Simulation summary

WMoSTeSe2 in Cm / PET-OMat-S+D3(BJ) (machine-learned potential) / bulk modulus: 51 GPa
WMoSeTe3, neutral Mo-on-W antisite in a sheet, 36-atom cell / rMS-RPBEl (remark: doubtful) / ionization energy: 4.96 eV
strontium palladium fluoride (SrPdF6) in R-3m, (11-20) slab, 10.9 Å film / HISS / electron affinity: 6.18 eV
tin mercury selenide (Sn5HgSe6) in C2/m / DFT (PBEsol) / elastic Debye temperature: 184.6 K